Task: estimate the DFT-r2SCAN result for the (110) surface of FeMoV2 (space group #225) (slab thickness = 4.1 Å).
Answer: average DOS within approximately ±0.2 eV of the Fermi level 1.188 states/eV per atom

Q: What does DFT-HSE06 give for the (110) surface of Al3CuNi4 (space group #123) (slab thickness = 4.1 Å) (remark: doubtful: it includes the strain energy of another functional's geometry)?
A: The γ_surf is 1.72 J m⁻².

Q: What does PET-OMAD-S (machine-learned potential) give for ordered Ba0.75Sr0.25 (space group #63)?
A: The V/N is 56.3 A^3/atom.

Q: What does rVV10 give for Si-site Mg (Mg_{Si}) in orthorhombic Se2Si (space group #72) (sublattice concentration 1/12) (remark: doubtful)?
A: The total spin moment ms of the cell is 0.452 μB and the max. atomic spin moment ms is 0.079 μB.

Q: What does SevenNet-l3i5 (machine-learned potential) give for Fe substituting for Ni in VNi2Al (space group Fm-3m) (1 in 16)?
A: The substitution energy E_sub is -0.09 eV.

Q: What does DFT-r2SCAN give for Fe4CoSi (space group P4/mmm)?
A: The unit-cell parameter a is 2.916 angstrom, the cell parameter along the c axis is 8.049 angstrom, the D_calc is 7.533 g/cm³, the avg. NN distance rNN is 2.447 angstrom and the shortest interatomic distance is 2.416 angstrom.

Q: What does DFT-r2SCAN give for AlCu2Ta (space group #123)?
A: The average DOS within approximately ±0.4 eV of the Fermi level is 0.473 states/eV per atom.

Task: estimate the MS2 result for Mn substituting for Mg (7-fold site) in Ba2Mg6Sn3 (space group P31m) (1 in 18).
Answer: average DOS within approximately ±0.4 eV of the Fermi level 0.357 states/eV per atom, spin polarisation near the Fermi level -0.85 %, total spin moment ms of the cell 3.984 μB and max. atomic spin moment ms 4.204 μB